amorphous Ga-Zn oxide (Ga:Zn = 2:1), O atom (bonded to 2 Ga and 1 Zn; 3.07 Å from the defect) at an O vacancy holding one H (charge -1; as H on metal; the missing O was bonded to 3 Ga; nearest metals Ga at 1.6 Å, Ga at 1.7 Å, Ga at 2.2 Å, Zn at 3.3 Å and Ga at 3.5 Å)
functional: HSE06 on r²SCAN geometries
remark: such values missed their lab check; a learned potential made the glass; metals trap two of the electrons
quadrupole coupling C_Q of ¹⁷O: 4.73 MHz

amorphous In-Ga-O with In:Ga = 2:1, O atom (bonded to 3 In and 1 Ga; 2.99 Å from the defect) at interstitial H (charge -1; as H on metal; nearest metals Ga at 1.6 Å, In at 2.3 Å, In at 2.9 Å, In at 3.5 Å and In at 3.6 Å)
functional: LAK on r²SCAN geometries
remark: such values missed their lab check; a learned potential made the glass; usually not the lowest form at this charge; includes a lasting rearrangement of the glass
quadrupole coupling C_Q of ¹⁷O: -2.63 MHz

amorphous In-Zn-O with In:Zn = 2:1, O atom (bonded to 3 In; 2.74 Å from the defect) at an O vacancy with one H 2.5 Å away (charge -1; as H on metal; the missing O was bonded to 4 In; the metals nearest to the vacant site are In at 1.6 Å, In at 1.9 Å, In at 2.4 Å, In at 2.6 Å and Zn at 3.6 Å)
functional: r2SCAN meta-GGA
remark: such values missed their lab check; a learned potential made the glass; it may ionize in a larger cell; metals trap two of the electrons, and in HSE06 such forms are almost never as stable as charge +1; the sign means little, as η is near 1
quadrupole coupling C_Q of ¹⁷O: 3.94 MHz
field-gradient asymmetry η: 1

non-crystalline In–Ga–Zn oxide with [In]:[Ga]:[Zn] = 1:3:6, O atom (bonded to 2 Ga and 1 Zn; 3.45 Å from the defect) at an O vacancy (charge 0; the missing O was bonded to 4 Zn; nearest metals Zn at 1.6 Å, Zn at 1.8 Å, Zn at 1.8 Å, Zn at 2.9 Å and Zn at 3.1 Å)
functional: HSE06 on r²SCAN geometries
remark: such values missed their lab check; a learned potential made the glass
quadrupole coupling C_Q of ¹⁷O: 5.64 MHz

non-crystalline In–Ga–Zn oxide with [In]:[Ga]:[Zn] = 5:1:6, O atom (bonded to 1 In and 3 Zn; to 2 In and 2 Zn without the defect; 2.36 Å from the defect) at an O vacancy holding one H (charge -1; as H on metal; the missing O was bonded to 4 Zn; nearest metals Zn at 1.8 Å, Zn at 1.9 Å, Zn at 2.1 Å, Zn at 2.1 Å and Ga at 3.5 Å)
functional: r2SCAN meta-GGA
remark: such values missed their lab check; a learned potential made the glass; it may ionize in a larger cell; metals trap two of the electrons, and in HSE06 such forms are almost never as stable as charge +1
quadrupole coupling C_Q of ¹⁷O: 1.05 MHz
field-gradient asymmetry η: 0.62

Ga₂O₃ with an amorphous structure, O atom (bonded to 2 Ga; to 3 Ga without the defect; 1.60 Å from the defect) at interstitial H (charge -1; as a hydroxyl; nearest metals Ga at 2.4 Å, Ga at 2.4 Å, Ga at 2.5 Å, Ga at 3.0 Å and Ga at 3.2 Å)
functional: HSE06 on r²SCAN geometries
remark: such values missed their lab check; a learned potential made the glass; metals trap two of the electrons
quadrupole coupling C_Q of ¹⁷O: 4.95 MHz

amorphous In-Ga oxide (In:Ga = 1:5), O atom (bonded to 3 Ga at 1.82 to 2.12 Å), defect-free, quenched sample 3
functional: r2SCAN meta-GGA
remark: such values missed their lab check; a learned potential made the glass; the sign means little, as η is near 1
quadrupole coupling C_Q of ¹⁷O: 5.26 MHz
field-gradient asymmetry η: 0.96

amorphous Ga-Zn-O with Ga:Zn = 5:1, O atom (bonded to 3 Ga and 1 Zn at 1.96 to 2.08 Å), quenched sample no. 3, free of defects
functional: r2SCAN meta-GGA
remark: such values missed their lab check; a learned potential made the glass
quadrupole coupling C_Q of ¹⁷O: 1.90 MHz
field-gradient asymmetry η: 0.89

amorphous Ga-Zn-O with Ga:Zn = 1:1, O atom (bonded to 1 Ga and 3 Zn; 3.08 Å from the defect) at interstitial H (charge -1; as a hydroxyl; nearest metals Ga at 2.3 Å, Zn at 2.4 Å, Zn at 2.6 Å, Zn at 2.7 Å and Zn at 2.9 Å)
functional: LAK on r²SCAN geometries
remark: such values missed their lab check; a learned potential made the glass; metals trap two of the electrons; the sign means little, as η is near 1
quadrupole coupling C_Q of ¹⁷O: -1.60 MHz

amorphous In-Zn oxide (In:Zn = 1:5), O atom (neighbours Zn at 2.00 Å (which has 5 O), Zn at 2.01 Å (4 O), Zn at 2.11 Å (5 O), Zn at 2.12 Å (4 O), In at 2.24 Å (6 O); 3.9 Å from the defect) at interstitial H (charge -1; as H on metal; nearest metals Zn at 1.6 Å, Zn at 1.7 Å, Zn at 2.9 Å, Zn at 3.2 Å and Zn at 3.2 Å)
functional: LAK on r²SCAN geometries
remark: such values missed their lab check; a learned potential made the glass; usually not the lowest form at this charge; includes a lasting rearrangement of the glass; the sign means little, as η is near 1
quadrupole coupling C_Q of ¹⁷O: -2.19 MHz
field-gradient asymmetry η: 0.92

non-crystalline In–Ga–Zn oxide with [In]:[Ga]:[Zn] = 2:1:3, O atom (bonded to 4 Zn at 1.93 to 2.06 Å), quenched sample no. 5, free of defects
functional: HSE06 on r²SCAN geometries
remark: such values missed their lab check; a learned potential made the glass
quadrupole coupling C_Q of ¹⁷O: 1.69 MHz

non-crystalline In–Ga–Zn oxide with [In]:[Ga]:[Zn] = 4:1:1, O atom (bonded to 3 In and 1 Zn; 3.96 Å from the defect) at interstitial H (charge -1; as a hydroxyl; nearest metals In at 2.6 Å, In at 2.7 Å, In at 2.7 Å, In at 3.0 Å and In at 3.1 Å)
functional: r2SCAN meta-GGA
remark: such values missed their lab check; a learned potential made the glass; it may ionize in a larger cell; metals trap two of the electrons, and in HSE06 such forms are almost never as stable as charge +1
quadrupole coupling C_Q of ¹⁷O: -1.39 MHz
field-gradient asymmetry η: 0.45

non-crystalline In–Ga–Zn oxide with [In]:[Ga]:[Zn] = 2:1:2, O atom (bonded to 3 In; to 3 In and 1 Zn without the defect; 3.95 Å from the defect) at an O vacancy (charge +2; the missing O was bonded to 3 In; nearest metals In at 2.3 Å, In at 2.4 Å, In at 2.5 Å, Zn at 3.2 Å and In at 3.4 Å)
functional: LAK on r²SCAN geometries
remark: such values missed their lab check; a learned potential made the glass; includes a lasting rearrangement of the glass
quadrupole coupling C_Q of ¹⁷O: 3.10 MHz

non-crystalline In–Ga–Zn oxide with [In]:[Ga]:[Zn] = 2:3:1, O atom (bonded to 1 In and 2 Ga; 3.97 Å from the defect) at an O vacancy holding one H (charge +1; as H on metal; the missing O was bonded to 1 In, 1 Ga and 2 Zn; nearest metals Zn at 1.9 Å, Zn at 2.0 Å, Ga at 2.1 Å, In at 2.4 Å and In at 3.3 Å)
functional: r2SCAN meta-GGA
remark: such values missed their lab check; a learned potential made the glass
quadrupole coupling C_Q of ¹⁷O: 4.72 MHz
field-gradient asymmetry η: 0.43

non-crystalline In–Ga–Zn oxide with [In]:[Ga]:[Zn] = 1:1:4, O atom (bonded to 1 In and 3 Zn at 1.90 to 2.06 Å), quenched sample no. 6, free of defects
functional: r2SCAN meta-GGA
remark: such values missed their lab check; a learned potential made the glass
quadrupole coupling C_Q of ¹⁷O: 1.83 MHz
field-gradient asymmetry η: 0.46

amorphous In-Ga-O with In:Ga = 1:1, O atom (bonded to 1 In and 2 Ga at 1.86 to 2.15 Å) (the lower in coupling of 2 such), quenched sample no. 6, free of defects
functional: r2SCAN meta-GGA
remark: such values missed their lab check; a learned potential made the glass
quadrupole coupling C_Q of ¹⁷O: 4.30 MHz
field-gradient asymmetry η: 0.08